With RPBE//rev-vdW-DF2, we obtain for CH3NC(CH3)NCH adsorbed on Co/Si-terminated CoSi2(110) (remark: the same calculation in rev-vdW-DF2 missed its lab check) a formation energy relative to CH$_{4}$(g), NH$_{3}$(g) and H$_{2}$(g) of 5.57 eV.
Calculations on a C atom (bonded to 3 H and Al) of intact adsorbed AlMeCl2 on bare Mo(110) slab (coverage = 0.89/nm2) with RPBE ΔSCF on r²SCAN+rVV10 geometries (remark: its lab check passed, but had no case like this; at best metastable, as a reacted form is lower; a charge-transfer final state, so the main line may lie higher) yield a binding energy of the C 1s photoemission line (zero at the Fermi level, calibrated using one measured line) of 283.43 eV.
Calculations on a gain peak (mostly the O-H stretch of hydrogen-bonded OH bonded to Ga and In) in the infrared difference spectrum (after less before, reacting groups only, field normal to the surface, 20 cm-1 line width) of the step O-H* + O-SiH2(NEt2)* → (O)2SiH2* + HNEt2 (earlier: SiH2(NEt2)2 binds at O-H and loses NEt2 as HNEt2) on amorphous InGaZnO4 with 6.9 OH per nm² (1.2 nm² cell) with r²SCAN+rVV10 (remark: such values missed their lab check in r2SCAN+rVV10; one small patch, and a learned potential made the glass; the product may have lower forms) yield a band position (harmonic approximation) of 3317 1/cm.
With r²SCAN+rVV10, we obtain for the etch step *PdF + *F → PdF2(g) (the Pd is an adatom, and takes F from the terrace) on Pd(111) + 1.0 F nm⁻² (terrace) (periodic surface cell, 1.05 nm² in area) (remark: r2SCAN+rVV10's magnetism here may be an artefact; the saddle may be that of another motion) a zero-point energy correction to the barrier height of -0.01 eV.
With GGA-PBEsol, we obtain for interstitial Ti in zinc-blende InP [F-43m] (in the lowest form on its migration path) (remark: the same calculation in r2SCAN missed its lab check) an isotropic elastic dipole in charge state +4 with the Fermi level at the VBM (positive for lattice expansion) of 12.0 eV.
Calculations on a N-for-O substitution paired with a N-for-O substitution (N$_\text{O}$–N$_\text{O}$) in ordered Hf$_{0.5}$Zr$_{0.5}$O$_{2}$ [Pc] (polar orthorhombic phase, Hf and Zr in alternate (001) planes, charge -1, spin 1/2, on the O site with 2 Hf and 1 Zr at a mean 2.11 Å and the O site with 2 Hf and 2 Zr at a mean 2.19 Å, about C1 symmetry, nucleus: Hf with 6 O at 2.04 to 2.25 Å and 1 N at 2.17 Å, 2.17 Å from the atom with the most spin) with r²SCAN on HSE06 geometries (remark: this charge is never the stable one) yield a spin density integrated over the atom's Voronoi cell of -0.006 electrons.
With RPBE//rev-vdW-DF2, we obtain for CCHCHCHC(ads) → CHCHC(ads) + CHC(ads) on O-covered Rh(211), initial O coverage 5.6 atoms nm⁻² (slab area 1.07 × 10⁻¹⁴ cm² per cell) (remark: not checked against measurements; the layer rearranges into a higher form than its reference, and a lower one may exist; the search may have missed a lower arrangement of the layer) a reaction energy relative to isolated adsorbed species, without coadsorbate interactions of 0.57 eV.
With r²SCAN+rVV10 on rescaled PBEsol geometries, we obtain for the iridium(650) surface [Fm$\bar{3}$m] (stepped surface with (110) terraces, unreconstructed) (remark: not checked against measurements) a work function of 5.0 eV. Experimentally, Ir (fcc, Fm-3m) has a work function of 5.03 eV (thermal work function).
Calculations on a Pt-for-Mg substitution (Pt$_\text{Mg}$) in rock-salt magnesia (N↑ − N↓ equivalent to 2 μB at q = 0 and 1 μB at q = -1) with HSE yield a mass-weighted atomic displacement between the relaxed 0 and -1 charge states of 1.95 amu^½ Å and a maximum ionic displacement between the 0 and -1 charge states of 0.23 Å.
Calculations on the 96 O atoms in amorphous In-Zn oxide (In:Zn = 2:1) (defect-free, quenched sample 6) with HSE06 on r²SCAN geometries (remark: such values missed their lab check; a learned potential made the glass) yield a mean abs(C_Q) of O-17 over all sites of 3.11 MHz, an average magnitude of C_Q(¹⁷O) for the 20 O atoms bonded to 3 metals of 4.76 MHz and an average magnitude of C_Q(¹⁷O) for the 75 O atoms bonded to 4 metals of 2.69 MHz.
Calculations on a 3-atom W cluster on bare GaAs(110) (lowest form found, including any reaction with the surface) with GGA-PBEsol (remark: the same calculation in r2SCAN+rVV10 missed its lab check; may include a change of the surface itself; an atom lies within the surface; it reacts with the surface, and a lower structure may well be missing) yield an E$_{b}$/n relative to isolated adatoms (positive = attractive) of 0.72 eV.
Calculations on Be on Ga's site in GaAl7N8 [Cm] (an ordered alloy) with DD-RSH-CAM yield a Be–N nearest-neighbour bond length for charge +1 of 1.66 Å and a displacement of Be from the lattice site in charge state +1 of 0.53 Å.